- D022 tantalum trialuminide, at 4 GPa: PBE density of states within about 0.2 eV of the Fermi energy 0.154 states/eV per atom, Fermi velocity averaged over the Fermi surface 3.518 10⁵ m/s